Calculated properties

## monoclinic HfO2 in P21/c, -0.75% biaxial strain in the (001) plane
SevenNet-0 (machine-learned potential) results
energy relative to the unstrained cell: 1.643 meV/atom
mean in-plane stress, positive in tension: -3.036 GPa

## cubic NaTaO3 in Pm-3m, +3% uniaxial strain along [001], other dimensions held
DFT (PBE) results
mean distance to the nearest neighbour: 2.168 Å
shortest distance from Na to its first shell of neighbours: 2.816 Å
longest distance from Na to its first shell of neighbours: 2.859 Å

## AuGaSe2 in C2/m
PET-MAD-S 1.6 (machine-learned potential) results
remark: doubtful: it relaxed to a cell whose proportions differ from the given one's by over 8%
lowest optical phonon at the zone centre (negative if imaginary): 11.80 cm⁻¹

## Sn3Ge2C in P3m1, No. 156
rev-vdW-DF2 results
volume: 23.4 Å³/atom

## TiO2 (titanium oxide) in Fd-3m, No. 227, +2.25% biaxial strain in the (001) plane, other dimensions held
rSCAN results
calculated band gap: 3.75 eV
experiment: unstrained TiO2 (tetragonal): band gap = 3.1 eV

## ordered Ta0.5Nb0.5Al3 in P4/mmm, No. 123
DFT (PBEsol) results
lattice constant a: 3.826 Å
lattice constant c: 8.536 Å
density: 5.790 g/cm³
mean distance to the nearest neighbour: 2.706 Å
shortest distance from Al to its first shell of neighbours: 2.706 Å
longest distance from Al to its first shell of neighbours: 2.870 Å

## GaAl2BP4 in Pm, No. 6
HSE06@PBE results
calculated smallest direct gap: 1.663 eV

## In5PAs4 in Cm
SevenNet-l3i5 (machine-learned potential) results
bulk modulus: 50 GPa